1. α-cristobalite SiO₂(101) slab with single (Q3) silanols at a coverage of 4.9 nm⁻², Ga atom (in CH5GaN; bonded to N and C, and to 2 O of the surface) of the adsorbed product of the step O-GaMe2* + NH3 → O-GaMe(NH2)* + CH4 (earlier: GaMe3 binds at O-H and loses Me as CH4), surface coverage 0.61 nm⁻²: r2SCAN+rVV10 (remark: the product may have lower forms) bond length Ga-N 1.89 Å, bond length Ga-C 1.93 Å, shortest bond length Ga-O (to the surface) 1.84 Å, longest bond length Ga-O (to the surface) 2.14 Å, height above the adsorbate-free surface's top heavy atom 0.9 Å